When the reaction B(CH3)3(g) → B(CH3)2* + CH3* (dissociative adsorption) at two neighbouring rebonded atoms at a step's foot (bare Si and bare Si) on stepped Si(001)-(2×1) with rebonded SB steps, H-terminated except at the reaction site (4.73 nm² slab cell) is calculated with RPBE//r2SCAN+rVV10 (remark: not checked against measurements), the adsorption energy of the reactant before it reacts (negative values mean binding) is 0.03 eV and the energy change on going from the separated reactants to the product is -1.61 eV.